Simulation summary

Crystal & Space group & Functional & Result \\
\hline
Y6CoCl10 & P-1 & HSE & calculated E$_g$ (direct) 0.85 eV \\
NaLiGa2Se4 & I-4 & r2SCAN+rVV10 shifted to the HSE06 gap & ordinary refractive index at 589 nm 2.43; refractive index along the c axis at 589 nm 2.41 \\
NbTl$_3$S$_4$ & I$\bar{4}$3m & r2SCAN + SOC & VB spin splitting 0.00 meV; linear spin-splitting coefficient for holes 0.13 eV Å; conduction-band split-off energy 0.25 eV; energy separation of the spin-split conduction bands 0.00 meV \\
Ag$_5$RhMg$_6$ & Immm & r²SCAN & Bader volume averaged over Mg sites 6.0 Å³; Bader volume averaged over Rh sites 31.7 Å³; Bader volume averaged over Ag sites 28.2 Å³ \\